Simulation summary

According to LDA, Sc₂GaAlO₆ [P-6m2, hexagonal] (-2% biaxial strain in the (0001) plane) has a lattice strain Δd/d0 of the (0001) planes of 1.940 %.

According to PBE+D3(BJ), VW₂NbS₈ [P3m1, trigonal] (+1.5% biaxial strain in the (0001) plane) has a lattice strain Δd/d0 of the (0001) planes of -0.432 %.

At the PBE level, hcp Ti (-0.8% biaxial strain in the (0001) plane) shows a lattice strain Δd/d0 of the (0001) planes of 0.632 %.

According to PBE+D3(BJ), Ti₂Sn₃S₅Se₅ [P3m1, trigonal] (+3% biaxial strain in the (0001) plane) has a lattice strain Δd/d0 of the (0001) planes of -2.494 %.

At the PBE+D3(BJ) level, HfSSe [P3m1, trigonal] (+1% biaxial strain in the (0001) plane) shows a lattice strain Δd/d0 of the (0001) planes of -0.413 %.

According to PBE+D3(BJ), InGaSSe [P3m1] (-1.5% biaxial strain in the (0001) plane) has a lattice strain Δd/d0 of the (0001) planes of 1.036 %.

At the PBEsol level, Hf₄ZrTa₅Si₆ [P3, trigonal] (+3.6% biaxial strain in the (0001) plane) shows a lattice strain Δd/d0 of the (0001) planes of -1.420 %.

According to PBE, HgZn₃S₄ [P3m1, trigonal] (-0.75% biaxial strain in the (0001) plane) has a lattice strain Δd/d0 of the (0001) planes of 0.479 %.

According to PBEsol, 3R-AgInO₂ (-1% biaxial strain in the (0001) plane) has a lattice strain Δd/d0 of the (0001) planes of 0.583 %.

According to PBEsol, YSc [P-6m2] (+2.4% biaxial strain in the (0001) plane) has a lattice strain Δd/d0 of the (0001) planes of -1.306 %.

According to rev-vdW-DF2, TiMoTe₄ [P-6m2, hexagonal] (+3% biaxial strain in the (0001) plane) has a lattice strain Δd/d0 of the (0001) planes of -1.773 %.

According to PBEsol, LiMg7 [P-6m2] (+1% biaxial strain in the (0001) plane) has a lattice strain Δd/d0 of the (0001) planes of -0.361 %.